Simulation summary

ferroelectric orthorhombic HfO2, Si_Hf–Si_Hf center, charge -1, spin 1/2, about C1 symmetry, nucleus: O with 3 Hf at 2.07 to 2.12 Å, 2.85 Å from the atom with the most spin by HSE06 (remark: this charge is never the stable one; the electron may be partly the host's own) => Fermi contact hyperfine coupling a_iso of ¹⁷O -46.4 MHz, ¹⁷O anisotropic hfi parameter (A∥ − a)/2 -6.97 MHz, ¹⁷O NQCC 1.73 MHz, nuclear quadrupole coupling asymmetry η 0.46, net spin within the atom's Voronoi cell 0.070 electrons, l = 0 projected spin population in the atom's PAW sphere 0.005 electrons